formula & case & theory & remark & result \\
\hline
gas-phase reaction HfCl3(NHiPr) → HfCl3 + NHiPr & - & r2SCAN-D4//PBE0-D3(BJ) & not checked against measurements & bond dissociation enthalpy, ΔH_298 412.0 kJ/mol \\
gas-phase reaction Pd(dmae)2 → Pd(dmae) + dmae & dmae: 2-dimethylaminoethoxo & ωB97M(2)//PBE0-D3(BJ) & not checked against measurements; far from the other functionals & bond dissociation enthalpy, ΔH_298 432.7 kJ/mol \\
gas-phase reaction TiCp(OH)3 → TiCp(OH)2 + OH & - & CCSD(T)//PBE0-D3(BJ) & not checked against measurements & bond dissociation enthalpy, ΔH_298 396.9 kJ/mol \\
gas-phase reaction SiCl3(Me-amd) → SiCl2(Me-amd) + Cl & Me-amd: N,N'-dimethylacetamidinato & r2SCAN-D4//PBE0-D3(BJ) & - & bond dissociation enthalpy, ΔH_298 435.5 kJ/mol \\
gas-phase reaction Rh(MeCp)(C4H6) → Rh(MeCp) + butadiene & C4H6: butadiene & PBE0-D3(BJ) & not checked against measurements & bond dissociation enthalpy, ΔH_298 329.7 kJ/mol; reaction entropy change at 298 K, 1 bar 213 J/(mol K) \\
gas-phase reaction Cr(C6H6)(CO)3 → Cr(CO)3 + C6H6 & - & ωB97M-V//PBE0-D3(BJ) in PySCF & not checked against measurements; unsure, as CCSD(T) disagrees; a ground state's spin is unsure & bond dissociation enthalpy, ΔH_298 255.9 kJ/mol \\
gas-phase reaction BCl2(NEt2) → BCl2 + NEt2 & - & ωB97M(2)//PBE0-D3(BJ) & not checked against measurements & bond dissociation enthalpy, ΔH_298 530.5 kJ/mol \\
the gas-phase reaction ReCp(CO)2(N2) → ReCp(CO)(N2) + CO & - & ωB97M(2)//PBE0-D3(BJ) & not checked against measurements; a ground state's spin is unsure & bond dissociation enthalpy, ΔH_298 283.7 kJ/mol \\
gas-phase reaction HfHCl3 → HfCl3 + H & - & PBE0-D3(BJ) & not checked against measurements & bond dissociation enthalpy, ΔH_298 305.9 kJ/mol; reaction entropy change at 298 K, 1 bar 112 J/(mol K) \\
gas-phase reaction HfCl4(C2H4) → HfCl4 + C2H4 & - & ωB97M(2)//PBE0-D3(BJ) & not checked against measurements & bond dissociation enthalpy, ΔH_298 18.4 kJ/mol \\
the gas-phase reaction Sr(dmamp)2 → Sr(dmamp) + dmamp & dmamp: 1-dimethylamino-2-methyl-2-propoxo & ωB97M-V//PBE0-D3(BJ) & not checked against measurements & bond dissociation enthalpy, ΔH_298 438.4 kJ/mol; ΔG (298 K, 1 bar) 375 kJ/mol; ΔG (500 K, 1 bar) 328 kJ/mol; ΔG (700 K, 1 bar) 282 kJ/mol \\
gas-phase reaction Sb(nPr)Cl2 → SbCl2 + nPr & - & CCSD(T)//PBE0-D3(BJ) & - & bond dissociation enthalpy, ΔH_298 241.8 kJ/mol \\